First-principles data

r2SCAN meta-GGA run on Sr2Pd3AsP2 (space group Immm), neutral Sr-on-Pd antisite (site 1 of 4), 32-atom cell finished: mean radial shift ⟨Δr⟩ of the defect's first neighbours (negative if inward) = 0.278 Å, largest displacement of a host atom = 0.279 Å
r2SCAN meta-GGA run on monoclinic Ru5Pt7 (space group Cm), neutral platinum vacancy (site 4 of 7), 36-site supercell finished: mean radial shift ⟨Δr⟩ of the defect's first neighbours (negative if inward) = -0.056 Å, largest displacement of a host atom = 0.128 Å
r2SCAN meta-GGA run on tetragonal Ba2CaCr2O6 (space group I4/mmm), neutral oxygen vacancy (next to 1 Cr), 44-site supercell finished: mean radial shift ⟨Δr⟩ of the defect's first neighbours (negative if inward) = 0.195 Å, largest displacement of a host atom = 0.195 Å
r2SCAN meta-GGA run on tetragonal Sr2Pt4AlSi3 (space group P-4m2), neutral platinum vacancy (site 3 of 3), 30-site supercell finished: mean radial shift ⟨Δr⟩ of the defect's first neighbours (negative if inward) = 0.038 Å, largest displacement of a host atom = 0.511 Å
r2SCAN meta-GGA run on GaAl6N3P4 (space group R3m), neutral N vacancy (next to 3 Al and 1 Ga), 42-atom cell finished: mean radial shift ⟨Δr⟩ of the defect's first neighbours (negative if inward) = 0.172 Å, largest displacement of a host atom = 0.730 Å
r2SCAN meta-GGA run on RuGaF6 (space group R-3), neutral Ru vacancy, 32-atom cell finished: mean radial shift ⟨Δr⟩ of the defect's first neighbours (negative if inward) = 0.251 Å, largest displacement of a host atom = 0.252 Å
r2SCAN meta-GGA run on trigonal SnGe10Si (space group P3m1), neutral germanium vacancy (site 9 of 10), 48-site supercell finished: mean radial shift ⟨Δr⟩ of the defect's first neighbours (negative if inward) = -0.263 Å, largest displacement of a host atom = 0.293 Å
r2SCAN meta-GGA run on hexagonal Hf4AuSnN2 (space group P-6m2), neutral antisite hafnium on the tin sublattice, 32-site supercell finished: mean radial shift ⟨Δr⟩ of the defect's first neighbours (negative if inward) = 0.013 Å, largest displacement of a host atom = 0.050 Å
DFT (PBEsol) run on tetragonal V2Pd9Bi (space group P4/mmm), neutral antisite bismuth on the palladium sublattice (site 4 of 4), 24-site supercell finished: mean radial shift ⟨Δr⟩ of the defect's first neighbours (negative if inward) = 0.075 Å, largest displacement of a host atom = 0.246 Å
r2SCAN meta-GGA run on rhombohedral CsInBr3 (space group R-3), neutral cesium vacancy, 30-site supercell finished: mean radial shift ⟨Δr⟩ of the defect's first neighbours (negative if inward) = 0.122 Å, largest displacement of a host atom = 0.416 Å
DFT (PBEsol) run on orthorhombic ordered Ga0.75Al0.25Sb (space group Amm2), neutral antimony vacancy (next to 2 Al and 2 Ga), 32-site supercell finished: mean radial shift ⟨Δr⟩ of the defect's first neighbours (negative if inward) = -0.558 Å, largest displacement of a host atom = 0.731 Å
DFT (PBEsol) run on orthorhombic Co5CuAl6 (space group Cmmm), neutral aluminum vacancy (next to 6 Al, 6 Co and 2 Cu), 36-site supercell (remark: doubtful: the result may have an error that comes from the set-up or the analysis) finished: mean radial shift ⟨Δr⟩ of the defect's first neighbours (negative if inward) = -0.038 Å
r2SCAN meta-GGA run on orthorhombic ordered Sc0.625In0.375N (space group Pmmm), neutral scandium vacancy (site 2 of 2), 32-site supercell finished: mean radial shift ⟨Δr⟩ of the defect's first neighbours (negative if inward) = 0.158 Å, largest displacement of a host atom = 0.172 Å
r2SCAN+D3(BJ) run on monoclinic CaP2O4H4 (space group C2/c), neutral oxygen vacancy (2-fold site), 44-site supercell finished: mean radial shift ⟨Δr⟩ of the defect's first neighbours (negative if inward) = -0.441 Å, largest displacement of a host atom = 0.482 Å
r2SCAN meta-GGA run on tetragonal Y2TiPd9 (space group P4/mmm), neutral antisite palladium on the yttrium sublattice, 24-site supercell finished: mean radial shift ⟨Δr⟩ of the defect's first neighbours (negative if inward) = -0.038 Å, largest displacement of a host atom = 0.112 Å
r2SCAN meta-GGA run on rhombohedral NaBi2TaO6 (space group R3), neutral antisite tantalum on the sodium sublattice, 40-site supercell finished: mean radial shift ⟨Δr⟩ of the defect's first neighbours (negative if inward) = -0.324 Å, largest displacement of a host atom = 0.918 Å
r2SCAN meta-GGA run on monoclinic Ni2GaS3 (space group Cc), neutral antisite sulfur on the nickel sublattice (site 1 of 2), 36-site supercell finished: mean radial shift ⟨Δr⟩ of the defect's first neighbours (negative if inward) = 0.245 Å, largest displacement of a host atom = 0.597 Å
r2SCAN+D3(BJ) run on triclinic Sn3PtS4Se4 (space group P1), neutral selenium vacancy (site 1 of 4), 24-site supercell finished: mean radial shift ⟨Δr⟩ of the defect's first neighbours (negative if inward) = 0.019 Å, largest displacement of a host atom = 0.651 Å
r2SCAN meta-GGA run on Au3Ag12In (space group P4/mmm), neutral Ag vacancy (site 1 of 5), 32-atom cell finished: mean radial shift ⟨Δr⟩ of the defect's first neighbours (negative if inward) = -0.042 Å, largest displacement of a host atom = 0.067 Å
r2SCAN meta-GGA run on tetragonal La2Ir4CuGa3 (space group P-4m2), neutral antisite gallium on the iridium sublattice (site 1 of 3), 30-site supercell finished: mean radial shift ⟨Δr⟩ of the defect's first neighbours (negative if inward) = 0.066 Å, largest displacement of a host atom = 0.105 Å
r2SCAN meta-GGA run on Mo2Ru3Si3Ge2 (space group P2/m), neutral Ge vacancy, 30-atom cell finished: mean radial shift ⟨Δr⟩ of the defect's first neighbours (negative if inward) = -0.036 Å, largest displacement of a host atom = 0.243 Å
r2SCAN meta-GGA run on monoclinic Ag3Al5 (space group P2/m), neutral antisite aluminum on the silver sublattice (next to 5 Ag and 7 Al), 32-site supercell finished: mean radial shift ⟨Δr⟩ of the defect's first neighbours (negative if inward) = -0.004 Å, largest displacement of a host atom = 0.098 Å
r2SCAN meta-GGA run on Sr2IrRh4Sb3 (space group P-4m2), neutral Sb vacancy (5-fold site), 30-atom cell finished: mean radial shift ⟨Δr⟩ of the defect's first neighbours (negative if inward) = 0.122 Å, largest displacement of a host atom = 0.414 Å
r2SCAN meta-GGA run on VNi7 (space group P-6m2), neutral Ni vacancy (site 1 of 3), 24-atom cell (remark: doubtful) finished: mean radial shift ⟨Δr⟩ of the defect's first neighbours (negative if inward) = -0.023 Å, largest displacement of a host atom = 0.031 Å
r2SCAN meta-GGA run on YPdZnGe2 (space group I-4m2), neutral Zn-on-Pd antisite, 25-atom cell finished: mean radial shift ⟨Δr⟩ of the defect's first neighbours (negative if inward) = -0.019 Å, largest displacement of a host atom = 0.047 Å
r2SCAN meta-GGA run on Y2Pd6B (space group P4/mmm), neutral B vacancy, 36-atom cell finished: mean radial shift ⟨Δr⟩ of the defect's first neighbours (negative if inward) = -0.050 Å, largest displacement of a host atom = 0.068 Å
r2SCAN meta-GGA run on monoclinic GaAl2PSb2 (space group Cm), neutral antisite antimony on the phosphorus sublattice, 30-site supercell finished: mean radial shift ⟨Δr⟩ of the defect's first neighbours (negative if inward) = 0.211 Å, largest displacement of a host atom = 0.216 Å
r2SCAN meta-GGA run on tetragonal MgMn2Pd5 (space group I4/mmm), neutral palladium vacancy (next to 2 Mg, 4 Mn and 6 Pd), 32-site supercell finished: mean radial shift ⟨Δr⟩ of the defect's first neighbours (negative if inward) = -0.034 Å, largest displacement of a host atom = 0.089 Å
r2SCAN meta-GGA run on tetragonal LaRhNiSnAs (space group P4/nmm), neutral arsenic vacancy, 30-site supercell finished: mean radial shift ⟨Δr⟩ of the defect's first neighbours (negative if inward) = -0.588 Å, largest displacement of a host atom = 1.485 Å
r2SCAN meta-GGA run on cubic CaCu3O4 (space group Pm-3n), neutral calcium vacancy, 32-site supercell finished: mean radial shift ⟨Δr⟩ of the defect's first neighbours (negative if inward) = 0.043 Å, largest displacement of a host atom = 0.060 Å
r2SCAN meta-GGA run on tetragonal ordered Hf0.5Ti0.5Al (space group P4/mmm), neutral antisite aluminum on the titanium sublattice, 32-site supercell finished: mean radial shift ⟨Δr⟩ of the defect's first neighbours (negative if inward) = -0.006 Å, largest displacement of a host atom = 0.076 Å
r2SCAN meta-GGA run on tetragonal BaAlSiF (space group P4/nmm), neutral fluorine vacancy, 32-site supercell finished: mean radial shift ⟨Δr⟩ of the defect's first neighbours (negative if inward) = 0.170 Å, largest displacement of a host atom = 0.189 Å